PET-OMat-S (machine-learned potential) predicts that Al₃AgNi₄ (P4/mmm, no. 123) has a lowest zone-center optical phonon frequency (negative if imaginary) of 118.4 1/cm.
DFT (r2SCAN) gives vysotskite (PdS) (P42/m) (-1.2% uniaxial strain along [100]) an E(ε) − E(0) of 0.885 meV atom⁻¹ and a uniaxial normal stress (compression negative) of -1.324 GPa.
WC predicts that Ni₃Ir₂ (I4/mmm, no. 139) has a theoretical energy band gap of 0.00 eV.
DFT (r2SCAN) predicts that Ga₃Pt₄HfSr₂ (P-4m2, no. 115) has a density of states within about 0.2 eV of the Fermi energy of 0.592 states/eV per atom.
hybrid DFT (HSE06) gives Y2ScGaN4 (Fmmm) a volumetric mass density of 5.780 g/cc, a mean nearest-neighbor separation of 2.258 Å, a lattice parameter a of 6.545 Å, a b-axis length of 9.437 Å and a lattice parameter c of 12.97 Å.
TASK gives YAgSe2 (C2/m) (on the lattice of YAgS2) an effective mass of electrons of 0.84 m₀.
DFT-PBEsol predicts that CrGaF6 (R-3) has a bulk modulus K of 39 GPa.
optB88-vdW gives AsGaCl₆ (R-3, no. 148) (remark: doubtful) a directional harmonic mean hole mass ⟨1/mh*⟩⁻¹ of 1.524 m₀.